Computed values

Crystal	System	Functional	Remark	Result
bare TiN(100)	reaction Mo(cht)(CO)3 → C10H7MoO3* + H* (by C-H scission, on the surface's metal atoms; Mo(cht)(CO)3 = tricarbonyl(cycloheptatriene)molybdenum) at a full inhibitor layer of ethanol (bound by EtOH → C2H5O* + ½ H2; 6.7 per nm²), less one molecule per cell,, 1.78 nm² cell	rev-vdW-DF2//r2SCAN+rVV10	not checked against measurements; a product has no bond to the surface, and might desorb	reaction energy from the separated reactants to the adsorbed products 1.06 eV
non-crystalline HfO$_2$ with 6.7 surface OH groups per square nanometer	reaction [C4H9S]* + HfCpCl3 → Cl* + [C4H9S]Hf(C5H5)Cl2 (HfCpCl3 = trichloro(cyclopentadienyl)hafnium) at a full inhibitor layer of butanethiol (bound by BuSH + OH* → C4H9S* + H2O; 3.3 per nm²), 1.19 nm² periodic slab model	HSE06-D3(BJ)//r2SCAN+rVV10	not checked against measurements; in the adsorbed product the ligand only bridges to the surface; one patch of a glass that a learned potential made	reaction energy from the separated reactants to the adsorbed products -0.67 eV
non-crystalline SiO$_2$ with 4.1 surface OH groups per square nanometer	reaction O-[C3H9Si]* + Mo(MeCp)(CO)2(NO) → O-Mo(CO)2(NO)* + [C3H9Si]MeCp (Mo(MeCp)(CO)2(NO) = dicarbonyl(methylcyclopentadienyl)(nitrosyl)molybdenum) at a full inhibitor layer of (dimethylamino)trimethylsilane (bound by SiMe3(NMe2) + H* → SiC3H9* + C2H7N; 2.8 per nm²), less one molecule per cell,, 1.45 nm² periodic slab model	rev-vdW-DF2//r2SCAN+rVV10	not checked against measurements; one patch of a glass that a learned potential made; the slab has a lower form	reaction energy from the separated reactants to the adsorbed products 2.59 eV; net reaction energy with reactants and products at infinite separation 2.55 eV
Mo native oxide, modeled as a-MoO$_3$ with 4.1 OH/nm²	reaction O-H* + Ru(EtCp)2 → O-Ru(EtCp)* + EtCpH (Ru(EtCp)2 = bis(ethylcyclopentadienyl)ruthenium) at a full inhibitor layer of ethanol (bound by EtOH + OH* → C2H5O* + H2O; 3.4 per nm²), less one molecule per cell,, 1.46 nm² periodic slab model	rev-vdW-DF2//r2SCAN+rVV10	not checked against measurements; one patch of a glass that a learned potential made	reaction energy from the separated reactants to the adsorbed products -0.72 eV
clean Cu(111) surface	reaction Ta(NMe2)5 → Ta(NMe2)4* + NMe2* (Ta(NMe2)5 = pentakis(dimethylamido)tantalum) at a full inhibitor layer of aniline (bound by aniline → C6H6N* + ½ H2; 5.4 per nm²), 1.48 nm² periodic slab model	r2SCAN+rVV10	not checked against measurements; a product has no bond to the surface, and might desorb; a surface atom is drawn up, over an unknown barrier	reaction energy from the separated reactants to the adsorbed products 2.13 eV
(2×1) oxygen-covered W(110) surface (½ ML in threefold sites)	reaction RuCp2 → Ru(C5H5)* + C5H5* (RuCp2 = bis(cyclopentadienyl)ruthenium), 1.13 nm² periodic slab model	rev-vdW-DF2//r2SCAN+rVV10	not checked against measurements	adsorbed-product state energy with respect to the isolated reactants (with annealing of the surface) -0.28 eV
wurtzite CoO(0001) with 5.7 bridging OH per nm² (a model of cobalt's native oxide)	reaction MoO2Cl2 → MoO2Cl* + Cl* at a full inhibitor layer of 3-hexyne (bound by hexyne + H* → C6H11*; 2.8 per nm²), less one molecule per cell,, 1.40 nm² cell	rev-vdW-DF2//r2SCAN+rVV10	not checked against measurements; a surface atom is drawn up, over an unknown barrier; the reference layer relaxed to a lower form; this method nearly closes the oxide's gap	reaction energy from the separated reactants to the adsorbed products -1.78 eV
amorphous WO3 with 4.1 OH per nm² (a model of tungsten's native oxide)	reaction O-[C5H13O2Si]* + MoO2Cl2 → O-MoOCl2(O[C5H13O2Si])* at a full inhibitor layer of trimethoxy(propyl)silane (bound by Si(nPr)(OMe)3 + H* → SiC5H13O2* + CH4O; 2.0 per nm²), less one molecule per cell,, 1.46 nm² cell	optB88-vdW//r2SCAN+rVV10	not checked against measurements; one patch of a glass that a learned potential made	reaction energy from the separated reactants to the adsorbed products -0.18 eV
amorphous Al$_2$O$_3$ with 7.2 OH per nm² after the reaction O-H* + Mo(PhEt)2 → O-Mo(PhEt)(PhEt·H)*	reaction Mo(PhEt)(PhEt·H)* + H2 → Mo(PhEt·H)(H2)* + PhEt, 2.22 nm² periodic slab model	optB88-vdW//r2SCAN+rVV10	not checked against measurements; one patch of a glass that a learned potential made; the slab has a lower form	net reaction energy with reactants and products at infinite separation 2.27 eV
bare C54-phase TiSi$_2$(001)	reaction Ru(acac)3 → C15H20O6Ru* + H* (by C-H scission; Ru(acac)3 = tris(acetylacetonato)ruthenium), 1.57 nm² periodic slab model	optB88-vdW//r2SCAN+rVV10	not checked against measurements; other bonds change too; the slab has a lower form	reaction energy from the separated reactants to the adsorbed products -5.61 eV
amorphous Si3N4 with 4.3 NH2 and 4.3 NH per nm²	reaction Ru(tmm)(CO)3 → Ru(tmm)(CO)2* + CO (Ru(tmm)(CO)3 = tricarbonyl(trimethylenemethane)ruthenium) at a full inhibitor layer of phenol (bound by phenol → C6H5O* + H*; 1.7 per nm²), 1.16 nm² cell	rev-vdW-DF2//r2SCAN+rVV10	not checked against measurements; its edge-sharing tetrahedra may be unusually reactive; one patch of a glass that a learned potential made; the slab has a lower form	reaction energy from the separated reactants to the adsorbed products 0.48 eV; net reaction energy with reactants and products at infinite separation 0.57 eV
clean Mo(110) surface	reaction C2H5* + H2 → C2H6 + H* at a full inhibitor layer of iodoethane (bound by EtI → C2H5* + I*; 2.6 per nm²), 1.54 nm² periodic slab model	optB88-vdW//r2SCAN+rVV10	r2SCAN+rVV10 missed its lab check on layers' densities and losses	reaction energy from the separated reactants to the adsorbed products -0.86 eV; net reaction energy with reactants and products at infinite separation -0.50 eV; byproduct desorption energy, E$_{des}$ 0.36 eV
dimerized Ge(100)-(2×1) surface saturated with one H atom per dimer atom	reaction MoF6 → MoF5* + F*, 1.28 nm² periodic slab model	r2SCAN+rVV10	not checked against measurements	reaction energy from the separated reactants to the adsorbed products 0.65 eV
clean Ru(0001) surface	reaction Co(CO)3(NO) → Co(CO)3* + NO*, 1.01 nm² periodic slab model	rev-vdW-DF2//r2SCAN+rVV10	not checked against measurements	reaction energy from the separated reactants to the adsorbed products -3.67 eV
clean Pt(111) surface	reaction C4H9S* → C4H9* + S* at a full inhibitor layer of butanethiol (bound by BuSH → C4H9S* + ½ H2; 5.4 per nm²), 1.67 nm² periodic slab model	RPBE//r2SCAN+rVV10	r2SCAN+rVV10 missed its lab check on layers' densities and losses; the products may lie far above their lowest places; the reference surface relaxed to a lower form	reaction energy ΔE, products in the adsorbed state 0.39 eV
hydroxylated rutile-type SnO$_2$(110) with 4.7 μ1-OH and 4.7 μ2-OH per nm²	reaction O-[C3H9Si]* + HfCl4 → O-HfCl3* + [C3H9Si]Cl at a full inhibitor layer of (dimethylamino)trimethylsilane (bound by SiMe3(NMe2) + H* → SiC3H9* + C2H7N; 2.3 per nm²), 1.29 nm² periodic slab model	rev-vdW-DF2//r2SCAN+rVV10	not checked against measurements; sensitive to the slab's thickness	reaction energy from the separated reactants to the adsorbed products 0.22 eV; net reaction energy with reactants and products at infinite separation -0.05 eV